First-principles data

Formula, Case, Theory, Remark, Result
N₂H₄ on clean β-Si₃N₄(0001), "undissociated, 0.67 molecules/nm²", r²SCAN+rVV10, "the surface is metastable, as it has a lower form", deformation energy of the surface 0.33 eV; deformation energy of the adsorbate 0.21 eV; interaction energy of the deformed adsorbate and surface -3.60 eV; nonlocal dispersion term of the adsorption energy -0.20 eV; zero-point energy change on adsorption 0.10 eV; highest harmonic wavenumber of the adsorbate 3498 cm-1
hexafluoroacetylacetone (enol) adsorbed on bare hexagonal La2O3(0001), "undissociated, 0.83 molecules/nm²", r²SCAN+rVV10, -, deformation energy of the surface 1.32 eV; deformation energy of the adsorbate 2.03 eV; interaction energy of the deformed adsorbate and surface -5.73 eV; nonlocal dispersion term of the adsorption energy -0.66 eV
PH₃ adsorbed on the clean adatom–rest-atom reconstructed Ge(111)-(2×2) surface, "undissociated, 0.60 molecules/nm²", r²SCAN+rVV10, -, deformation energy of the surface 0.00 eV; deformation energy of the adsorbate 0.01 eV; interaction energy of the deformed adsorbate and surface -0.35 eV; nonlocal dispersion term of the adsorption energy -0.16 eV; zero-point energy change on adsorption 0.03 eV; highest harmonic wavenumber of the adsorbate 2395 cm-1
"EtOH adsorbed on InP(100)-(2×2), ending in P dimers with one H each", "undissociated, 0.72 molecules/nm²", r²SCAN+rVV10, -, deformation energy of the surface 0.04 eV; deformation energy of the adsorbate 0.01 eV; interaction energy of the deformed adsorbate and surface -0.63 eV; nonlocal dispersion term of the adsorption energy -0.22 eV
RuO₄ on the GaN(0001) surface with 3/4 ML NH₂ and 1/4 ML NH₃ on the top Ga atoms, "undissociated, 0.95 molecules/nm²", r²SCAN+rVV10, "the gap nearly closes, so it's sensitive to the cell and method; the slab has an unscreened polarization field", deformation energy of the surface 0.02 eV; deformation energy of the adsorbate 0.01 eV; interaction energy of the deformed adsorbate and surface -0.50 eV; nonlocal dispersion term of the adsorption energy -0.24 eV; zero-point energy change on adsorption 0.01 eV; highest harmonic wavenumber of the adsorbate 977 cm-1
AlEt3 adsorbed on bare monoclinic HfO2(001), "undissociated, 0.95 molecules/nm²", r²SCAN+rVV10, "the surface is metastable, as it has a lower form; at best metastable, as a reacted form is lower in r2SCAN+rVV10", deformation energy of the surface 0.64 eV; deformation energy of the adsorbate 1.08 eV; interaction energy of the deformed adsorbate and surface -4.43 eV; nonlocal dispersion term of the adsorption energy -0.68 eV
Ru(EtCp)2 adsorbed on bare Ti(0001), "coverage 0.84 per nm², intact", r²SCAN+rVV10, "partly dissociated, with a bond stretched by over 18%; may include a change of the slab's magnetic state; the slab's magnetism is unchecked; the slab's magnetism is probably much exaggerated; at best metastable, as a reacted form is lower in r2SCAN+rVV10", deformation energy of the surface 1.89 eV; deformation energy of the adsorbate 11.06 eV; interaction energy of the deformed adsorbate and surface -17.93 eV; nonlocal dispersion term of the adsorption energy -1.30 eV
MoO₂Cl₂ on the bare nickel (100) surface, "undissociated, 1.04 molecules/nm²", r²SCAN+rVV10, "at best metastable, as a reacted form is lower in r2SCAN+rVV10", deformation energy of the surface 0.29 eV; deformation energy of the adsorbate 1.82 eV; interaction energy of the deformed adsorbate and surface -5.17 eV; nonlocal dispersion term of the adsorption energy -0.58 eV; zero-point energy change on adsorption -0.01 eV; highest harmonic wavenumber of the adsorbate 710 cm-1
"MoCl5 adsorbed on a free monolayer of MoS2, with one top S in 16 missing", "coverage 0.72 per nm², intact", r²SCAN+rVV10, "the gap nearly closes, so it's sensitive to the cell and method; at best metastable, as a reacted form is lower in r2SCAN+rVV10", deformation energy of the surface 0.00 eV; deformation energy of the adsorbate 0.01 eV; interaction energy of the deformed adsorbate and surface -0.60 eV; nonlocal dispersion term of the adsorption energy -0.44 eV; zero-point energy change on adsorption 0.01 eV; highest harmonic wavenumber of the adsorbate 433 cm-1
SiH₂Cl₂ on the AlN(0001) surface with 3/4 ML OH and 1/4 ML H₂O on the top Al atoms, "undissociated, 1.00 molecules/nm²", r²SCAN+rVV10, "the slab has an unscreened polarization field; the surface is metastable, as it has a lower form; at best metastable, as a reacted form is lower in r2SCAN+rVV10; a bond of the surface opens", deformation energy of the surface 2.63 eV; deformation energy of the adsorbate 3.21 eV; interaction energy of the deformed adsorbate and surface -6.51 eV; nonlocal dispersion term of the adsorption energy -0.32 eV; zero-point energy change on adsorption 0.06 eV; highest harmonic wavenumber of the adsorbate 2134 cm-1
"CO/fluorinated MgO(111), 13.1 nm⁻² bridging F", "undissociated, 1.09 molecules/nm²", r²SCAN+rVV10, -, deformation energy of the surface 0.00 eV; deformation energy of the adsorbate 0.00 eV; interaction energy of the deformed adsorbate and surface -0.10 eV; nonlocal dispersion term of the adsorption energy -0.07 eV; zero-point energy change on adsorption 0.01 eV; highest harmonic wavenumber of the adsorbate 2191 cm-1
methanol vapor adsorbed on unpassivated Ru(10-10), "undissociated, 1.09 molecules/nm²", r²SCAN+rVV10, -, deformation energy of the surface 0.02 eV; deformation energy of the adsorbate 0.02 eV; interaction energy of the deformed adsorbate and surface -1.11 eV; nonlocal dispersion term of the adsorption energy -0.25 eV; zero-point energy change on adsorption 0.04 eV; highest harmonic wavenumber of the adsorbate 3628 cm-1